Calculations on CaNiIn4 (Cmcm) with r²SCAN (remark: not checked against measurements) yield an electron-phonon coupling constant λ of 0.309, a transport electron-phonon coupling constant λ_tr (along a) of 0.296, a transport electron-phonon coupling constant λ_tr (along b) of 0.319, a transport electron-phonon coupling constant λ_tr (along c) of 0.325 and a logarithmic average phonon energy ω_log of 10.6 meV.
With r²SCAN, we obtain for Nb3B4 (Immm) (remark: not checked against measurements) an electron-phonon coupling constant λ of 0.348, a transport electron-phonon coupling constant λ_tr (along a) of 0.341, a transport electron-phonon coupling constant λ_tr (along b) of 0.366, a transport electron-phonon coupling constant λ_tr (along c) of 0.365 and a logarithmic average phonon energy ω_log of 35.8 meV.
With r²SCAN, we obtain for LuCu2 (Imma) (remark: not checked against measurements) an electron-phonon coupling constant λ of 0.396, a transport electron-phonon coupling constant λ_tr (along a) of 0.425, a transport electron-phonon coupling constant λ_tr (along b) of 0.378, a transport electron-phonon coupling constant λ_tr (along c) of 0.404 and a logarithmic average phonon energy ω_log of 9.68 meV.
With PBEsol, we obtain for Nb5B6 (Cmmm) (with the a axis shorter than b) (remark: not checked against measurements) an electron-phonon coupling constant λ of 0.301, a transport electron-phonon coupling constant λ_tr (along a) of 0.297, a transport electron-phonon coupling constant λ_tr (along b) of 0.310, a transport electron-phonon coupling constant λ_tr (along c) of 0.310 and a logarithmic average phonon energy ω_log of 36.4 meV.